DFT results

r²SCAN predicts that the intermetallic Mg3Y3Cu2Ga (10-10) surface (P-62m) (19.3 Å film) has a mean nearest-neighbour (NN) spacing of 2.823 angstrom, a film thickness measured between the outermost atomic centers of 17.98 angstrom and a minimum atomic pair distance r_min of 2.703 angstrom. r2SCAN+D3(BJ)-ATM gives a 2D sheet of NbOBr2 (C2) (2 layers) an IP of 5.95 eV.